DFT results

According to r2SCAN+D4, Hf2C (space group R-3m, No. 166) has a ΔEf of -0.74 eV atom⁻¹.
According to r2SCAN meta-GGA, OsGaAl2 (space group P4_2/mnm, No. 136) has a mass per unit volume of 7.37 g/cm3, a signed distance to the hull of all other phases (positive above) of 41 meV atom⁻¹ and an atomization energy per atom of 4.97 eV atom⁻¹.
According to r2SCAN meta-GGA, Mg2Hg (space group P4/nmm, No. 129) has a hyperbolic window width ΔE of 0.00 eV, a metric chroma (C*) of 4, a perceptual lightness L* of 93, a colour coordinate a* of -3, a b* of 3 and a minimum principal-axis plasma energy ħω_p,min of 6.78 eV.
At the r2SCAN meta-GGA level, SrSb2Te2Se8 (space group C222_1, No. 20) (without spin polarization) shows a ΔEf of -0.42 eV atom⁻¹.
When MnF2 (rutile, P42/mnm) is measured, the band gap is 9.0 eV. At the HSE06 hybrid DFT level, MnF2 (space group Pa-3, No. 205) shows a theoretical lowest direct bandgap of 4.69 eV.
According to rev-vdW-DF2, BNSO5F2 (space group P1, No. 1) has a ΔEf of -1.49 eV atom⁻¹.
According to HSE06 hybrid DFT, Mg2AuAlO4 (space group P2/m, No. 10) has a theoretical lowest direct bandgap of 2.36 eV and a theoretical band gap with SOC of 2.07 eV.
At the r2SCAN+rVV10 level, the (02-21) surface plane of NF3 (space group R3m, No. 160) shows a surface formation energy of 0.08 J m⁻².
According to PBEsol, with the gap widened to HSE06's, CdBe5Se6 (space group P-4m2) (carriers: holes) has a high-frequency dielectric constant with the band gap corrected to the HSE06 value of 5.7 and a static relative permittivity εr with the bandgap opened to match HSE06 of 8.0.
According to Boltzmann equation in r2SCAN, LaBiO3 (space group R3c, No. 161) (temperature: 300) has a mean phonon thermal conductivity at 300 K calculated with the r2SCAN functional of 2.53 W/(m·K), a lattice thermal conductivity along the least conductive direction at 300 K (BTE, r2SCAN) of 2.24 W/(m·K), a ratio of largest to smallest principal lattice thermal conductivity at 300 K from the phonon Boltzmann equation at the r²SCAN level of 1.19, a ⟨Γ/ω⟩ (phonon BTE, r2SCAN, 300 K) of 4.32 % and a proportion of κL due to wave-like phonon tunnelling at 300 K (Boltzmann equation, r2SCAN) of 14.85 %.
According to r2SCAN meta-GGA, Na2Zn9Al8 (space group R-3m) has a mean atomic volume of 16.5 Å³/atom.
According to r2SCAN meta-GGA, BaCaMgWN4 (space group P2_1/c, No. 14) has a mass per unit volume of 5.75 g/cm3, a signed distance to the hull of all other phases (positive above) of 65 meV atom⁻¹ and an atomization energy per atom of 5.23 eV atom⁻¹.